Calculated properties

## HfZrO4 (Pc), Si on Hf's site next to Sr on Hf's site, polar orthorhombic phase, Hf and Zr in alternate (001) planes, charge -2, atom: O with 1 Si at 1.66 Å, 1 Zr at 2.16 Å and 1 Sr at 2.46 Å, 1.7 Å from the defect
PBEsol ΔSCF on r2SCAN geometries results
remark: such values missed their lab check
oxygen 1s core-electron binding energy minus its value at the same site in the defect-free lattice: 0.13 eV
O 1s BE shift referenced to the mean over O sites in the pristine host: -0.10 eV

## SiO2 on Si3N4, Si dangling bond (backed by two N and one O) with As in place of the Si (charge -2; at the interface; nearest its centre are As at 0.0 Å, N at 1.8 Å and O at 1.9 Å) in a stack
PBEsol on HSE06 geometries results
remark: atoms' shifts narrowly missed their lab check; one small model of the interface
initial-state O 1s BE with the defect minus that without it, for one atom 3.1 Å from the defect center: -1.47 eV
initial-state Si 2p BE with the defect minus that without it, for one atom 3.1 Å from the defect center: -2.03 eV
initial-state O 1s BE with the defect minus that without it, for one atom 3.2 Å from the defect center: -1.04 eV
defect-induced Si 2p core-level binding energy shift (initial-state approximation, mean of 2 atoms at 3.3 Å from the defect centre): -1.40 eV
initial-state O 1s BE with the defect minus that without it, for one atom 3.4 Å from the defect center: -1.11 eV
initial-state contribution to the defect-induced O 1s binding-energy shift ΔEB of an individual atom 3.6 Å from the defect center (algebraically lower of 2 distinct shifts at that distance): -1.13 eV

## amorphous In-Ga-Zn oxide (In:Ga:Zn = 10:1:1), O atom (bonded to 3 In and 1 Ga; 2.79 Å from the defect) at an O vacancy (charge 0; the missing O was bonded to 2 Ga and 1 Zn; nearest metals Ga at 1.5 Å, Ga at 1.7 Å, Zn at 2.1 Å, Ga at 3.2 Å and In at 3.5 Å)
DFT (r2SCAN) results
remark: such values missed their lab check; a learned potential made the glass; it may ionize in a larger cell
¹⁷O quadrupole coupling C_Q (eQV_zz/h): -2.38 MHz
asymmetry parameter of the nuclear quadrupole interaction: 0.33

## wurtzite GaN (P63mc), Fe on Ga's site next to interstitial N, in its lowest form at each charge
DD-r2SCAN results
remark: not checked against measurements
lowest eigenvalue of the elastic dipole tensor in charge state +1, with the Fermi level at the VBM (positive for lattice expansion): 10.3 eV
middle principal elastic dipole moment at charge +1, Fermi level at VBM (sign convention: positive expands the crystal): 14.5 eV
most positive principal value of the elastic dipole tensor for charge state +1, Fermi level pinned at the VBM (positive for an expansive defect): 23.2 eV

## (110) surface of silicon with every outermost atom terminated by a single hydrogen atom, etch step (*Si)(*SiH)2Si(OCH3) + H2O(g) → (*Si)(*SiH)Si(OCH3)(OH) + *SiH2 (H2O breaking the Si-Si chain bond), in-plane cell area of 1.25 nm²
HSE06-D3(BJ)//r2SCAN+rVV10 with a CCSD(T) cluster correction results
remark: r2SCAN+rVV10 missed its lab check on barriers
activation energy from the adsorbed state: 2.41 eV
E(TS) − E(separated reactants): 2.23 eV
ΔE‡_rev: 1.90 eV
overall reaction barrier, taken as the greatest climb from any state to one after it: 2.41 eV

## amorphous In-Zn-O with In:Zn = 5:1, O atom (of those within 4 Å) whose 1s level changes most at an O vacancy holding two H (charge 0)
r2SCAN ΔSCF results
remark: not checked against measurements; a learned potential made the glass; some sites aren't minima in HSE06; some sites include a lasting rearrangement of the glass
O 1s BE shift vs. the defect-free film's O mean (average of 8 sites): -0.12 eV
O 1s chemical shift with respect to the average O 1s binding energy in the defect-free film, lowest of 8 sites: -0.82 eV
highest O 1s core-level shift among 8 sites, relative to the mean O 1s binding energy of the defect-free film: 0.26 eV
site-to-site variation (1σ) in the O 1s core-level shift across 8 sites: 0.35 eV
O 1s XPS binding energy shift from the oxygen average of the defect-free film, mean of the 3 sites coordinated to 3 In and 1 Zn: -0.19 eV
O 1s ⟨ΔEb⟩ over the 4 sites with bonds to 4 In (zero at the mean O binding energy of the film without defects): 0.10 eV

## zinc-blende InP, nearest-neighbor O(P)–S(P) pair, charge +1, spin 1/2, about Cs symmetry, nucleus: In with 4 P at 2.55 to 2.58 Å, 4.39 Å from the atom with the most spin, mean of 2 alike
PBEsol on HSE06 geometries results
remark: this charge is never the stable one
local spin population from Voronoi analysis: 0.012 electrons

## gaseous NbF3(OiPr), name: trifluoro(isopropoxo)niobium
ωB97M-V//ωB97X-D3(BJ) results
remark: not checked against measurements
adiabatic electron affinity EA_ad: 1.25 eV

## ZnGaInO4 (P2/m, monoclinic), nearest-neighbor N(O)–Si(Ga) pair, cation-ordered cell, O site with 2 Ga + 2 Zn neighbours and average bond length 2.03 Å, M = 1 μB at charge +3, M = 0 μB at charge +2
HSE06 + one-dimensional multiphonon theory results
remark: the pair isn't bound at some charges; the repulsion is overstated; such values missed their lab check badly, and real capture can be far faster
σp(T = 300 K) for direct multiphonon capture of a hole at a defect of charge +2: 4.1e-23 cm²
σp(T = 450 K) for direct multiphonon capture of a hole at a defect of charge +2: 1.2e-21 cm²
direct multiphonon rate coefficient for hole capture at T = 300 K into the defect with initial charge q = +2: 3.4e-16 cm³/s
activation energy of the hole capture cross section near 300 K for charge state +2: 0.24 eV

## post-reaction complex of the ligand exchange W(CH3)6 + AlCl3 → W(CH3)5Cl + Al(CH3)Cl2 in the gas phase, singlet state
r2SCAN-D4//ωB97X-D3(BJ) results
remark: not checked against measurements
enthalpy relative to the separated reactants at 298 K: -107.6 kJ mol⁻¹

## polar o-HfO2 with 6.25% of the cations replaced by Y and 1.56% of the O sites left vacant as compensation, in-plane cell vectors of the polar phase's (111) plane scaled by +3% biaxial strain, own orientation of lowest energy, one special quasi-random Hf30Y2O63 cell
DFT (PBEsol) results
remark: not checked against measurements
pseudocubic short-axis length: 5.102 Å
second-longest pseudocubic lattice parameter: 5.115 Å
longest pseudocubic lattice constant: 5.305 Å

## Y/H co-substituted polar orthorhombic HfO2, Y at 3.12% of the cation sublattice and H at 1.56% of the anion sublattice, fully relaxed, one Hf31YO63H SQS, uniform switching through the tetragonal P4_2/nmc structure
r2SCAN+rVV10 results
volume per cation site at the transition state: 33.26 Å3
calculated energy gap (at the transition state): 5.11 eV

## elementary step *HCOOH → *COOH + *H on Rh(211) in the presence of 1.7 adsorbed MeCp per nm², A = 1.78 nm²
RPBE//rev-vdW-DF2 results
remark: the layer has a lower arrangement that the search missed; any barrier to entering the layer is left out; no saddle, as the path falls straight to the products
apparent barrier along the proposed path, referenced to the gas-phase reactant: -0.15 eV

## AlRh (Pm-3m, cubic), Pt(Rh) defect
DFT (r2SCAN) results
partial charge on platinum from Bader analysis: -2.43 e
Pt site moment, m(Pt): 0 Bohr magnetons
relaxation volume ΔV_rel: 2.3 Å3
minimum Pt-Al distance: 2.61 Å
minimum Pt-Rh distance: 2.97 Å

## TiSi2 (Fddd, orthorhombic), randomly distributed Sn_Si substitutional defects, 4% of Si sites, equivalent to 2.9 per 100 total lattice sites, no thermal vibrations, isotropic average
r2SCAN + Kubo-Greenwood on PBEsol geometries results
remark: the extrapolation to zero broadening is over 20% unsure; may be somewhat high, as the method gives the perfect crystal a resistivity too
electrical resistivity in the T → 0 limit: 7.2 μΩ cm
concentration-normalised residual resistivity of the defects: 2.5 μΩ cm per % of sites

## CoSi2 (Fm-3m), fluorite-type structure, in tension along [211], other stresses relaxed
DFT (r2SCAN) results
remark: past the first instability in r2SCAN
shortest Si–Si bond length at peak stress among bonds present in the unstrained crystal: 2.49 Å
longest Si–Si bond length at peak stress (bonds as defined in the unstrained crystal): 3.49 Å
min. Co-Si distance at max. stress (neighbors defined at zero strain): 2.28 Å
max. Co-Si interatomic distance at max. stress (zero-strain neighbor list): 2.63 Å

## reaction Al(EtCp)Cl2* → Al(EtCp)Cl* + Cl* on Al-terminated Ni2Al3(10-11)
r2SCAN+rVV10//rev-vdW-DF2 results
remark: the same calculation in rev-vdW-DF2 missed its lab check
energy barrier for the surface reaction from the adsorbed initial state: 0.25 eV
transition-state energy referenced to the vapour-phase reactant: -2.23 eV

## pristine Pd(111), ordered monolayer of the thiol C4H10S (R-SH → RS* + ½ H2, R = butyl), 4.36 molecules per square nanometre, with 2 in the computational cell
optB88-vdW on rev-vdW-DF2 geometries results
remark: not checked against measurements; r2SCAN+rVV10's magnetism here may be an artefact; noisy by about 0.05 eV
work function of the unfunctionalized surface: 5.58 eV

## VSi2 (P6222), C trapped at a vacancy of Si, C next to 5 Si and 5 V
DFT (r2SCAN) results
partial charge on carbon from Bader analysis: -1.32 e
V_Bader(C): 11.9 Å3

## In-Ga-Zn oxide (amorphous, 1:1:4 metal atomic ratio), 84 O atoms, quenched structure 5, no defects
DFT (r2SCAN) results
remark: such values missed their lab check; a learned potential made the glass
average magnitude of the ¹⁷O quadrupole coupling constant C_Q over all O atoms: 3.19 MHz
mean oxygen-17 quadrupolar coupling magnitude C_Q for the 27 atoms with 3 metal nearest neighbours: 4.49 MHz
mean oxygen-17 quadrupolar coupling magnitude C_Q for the 57 atoms with 4 metal nearest neighbours: 2.57 MHz

## MoSi2 (I4/mmm, tetragonal), zirconium impurity atoms dissolved, element-rich limits at μi = μi(pure element) or where a vacancy formation energy reaches zero, other compounds neglected
PBEsol on r2SCAN geometries results
remark: the same calculation in r2SCAN missed its lab check; may not be converged with the cell's size; this route is in doubt
equilibrium activation energy Q for diffusion via Mo vacancies in the Mo-rich limit, measured from its lowest-energy site: 9.73 eV
equilibrium activation energy for diffusion by the Mo vacancy mechanism, relative to its most stable site (Si-rich limit): 7.93 eV

## SiH4 adsorbed on Ru(10-15) with an Si precoverage of 5.9 nm⁻², A = 1.35 nm²
rev-vdW-DF2 results
remark: it may split as it lands
net QTAIM charge on the adsorbate: 0.06 e
work-function difference between the surface with and without the adsorbate: -0.07 eV
highest harmonic vibrational frequency of the adsorbate: 2138 cm⁻¹

## In substituting for Al at the Σ5 (310)[001] symmetric tilt grain boundary in θ-CuAl2, Al substitutional site, 3.5 Å off the boundary plane, 1 solute/0.91 nm²
DFT (r2SCAN) results
remark: not checked against measurements
segregation energy E_seg (zero: solute substituting in bulk CuAl2, negative: bound): -0.01 eV

## TaI5 adsorbed on Si-terminated TaSi2(10-12) precovered with 6.5 I per nm², A = 1.53 nm²
r2SCAN+rVV10//rev-vdW-DF2 results
remark: the same calculation in rev-vdW-DF2 missed its lab check on clean surfaces; the surface itself rearranges; an adsorbed state may be short-lived; it may split as it lands; the search may have missed a lower arrangement of the layer
adsorption energy (negative values indicate binding): -0.80 eV

## Gd-doped tetragonal (P42/nmc) Hf0.75Zr0.25O2 with Gd on 6.25% of cation sites and compensating vacancies on 1.56% of O sites, fully relaxed Hf23Zr7Gd2O63 supercell, one special quasi-random structure
DFT (r2SCAN) results
remark: not checked against measurements
pseudocubic short-axis length: 5.091 Å
second-longest pseudocubic lattice parameter: 5.104 Å
longest pseudocubic lattice constant: 5.194 Å

## gas-phase oxidative addition Rh(MeCp) + SiHCl3 → RhH(SiCl3)(MeCp)
ωB97X-D3(BJ) results
remark: an atom bridges the metal and another atom in the product
Si···H distance for the cleaved bond in the product: 2.27 Å
Mayer bond order of the broken Si-H bond in the product: 0.15
newly formed Rh–Si bond distance in the product: 2.18 Å
Mayer bond order between the newly bonded Rh and Si atoms in the product: 0.98
newly formed Rh–H bond distance in the product: 1.56 Å
Mayer bond order between the newly bonded Rh and H atoms in the product: 0.77

## bare β-Ga2O3(010), ordered monolayer of the alcohol C12H26O (R-OH → RO* + H*, R = dodecyl, H* on a surface anion), 2.91 molecules per nm², 2 per cell
r2SCAN+rVV10 on rev-vdW-DF2 geometries results
remark: this kind of calculation missed its lab check; such changes were mostly too negative
ΔWF upon coating (vacuum-level offset, band bending not included): -1.35 eV

## amorphous In-Zn-O with In:Zn = 1:5, O atom (bonded to 4 Zn; 3.13 Å from the defect) at an O vacancy (charge 0; the missing O was bonded to 1 In and 3 Zn; nearest metals Zn at 1.3 Å, Zn at 1.5 Å, Zn at 2.1 Å, In at 2.6 Å and In at 3.4 Å)
LAK on r2SCAN geometries results
remark: such values missed their lab check; a learned potential made the glass; includes a lasting rearrangement of the glass
¹⁷O quadrupole coupling C_Q (eQV_zz/h): -3.52 MHz

## aqueous conversion of [Ce(C6H4O2)2(H2O)4]⁻ (distorted dodecahedral, doublet, ligand bound by 4 phenolic O) to [Ce(C6H4O2)2(H2O)3]⁻ (capped trigonal prismatic, doublet, ligand bound by 4 phenolic O), balanced by liquid water; ligand, in any protonation state: catecholate
PBE0-D3(BJ)/SMD//B3LYP-D4 with no outer waters results
remark: not checked against measurements
standard Gibbs free energy change at 25 °C: -10.6 kJ mol⁻¹

## the reaction Ir(EtCp)(cod)* → Ir(cyclo[C(CHCH3)CHCHCHCH])(cod)* + H* on Ir(211), cod: 1,5-cyclooctadiene
harmonic transition-state theory on r2SCAN+rVV10//rev-vdW-DF2 results
remark: the same calculation in rev-vdW-DF2 missed its lab check on barriers; an adsorbate's ring lies on the surface, and has nearly left its metal
log10 of the forward rate coefficient in s⁻¹ at 200 °C: 6.8
log10 of the forward rate coefficient in s⁻¹ at 300 °C: 8.0
log10 of the forward rate coefficient in s⁻¹ at 400 °C: 8.8
log₁₀(k_−1/s⁻¹), reverse step, per site with θ = 1 for each reacting adsorbate, T = 300 °C: -3.8

## hydroxylated monoclinic HfO2(-111) slab carrying 2.3 bridging and 2.3 terminal OH groups per square nanometer, band of the antisymmetric C-H stretch of CH2 bonded to Al and C (mixed with the antisymmetric C-H stretch of CH3 bonded to C; one mode per cell) at the reacting site after the step O-H* + AlEt3 → O-AlEt2* + C2H6, simulation cell of 1.3 nm²
DFT (PBEsol) results
remark: not checked against measurements; the product may have lower forms; rough, from few k-points
in-plane IR intensity per cell (x + y): 2.3 km/mol

## initial complex formed between TiBr4 and CH3CH2OH in the gas phase before protolytic cleavage to Ti(CH3CH2O)Br3 and HBr, singlet state
PW6B95-D3(BJ)//ωB97X-D3(BJ) results
remark: not checked against measurements
enthalpy relative to the separated reactants at 298 K: -48.4 kJ mol⁻¹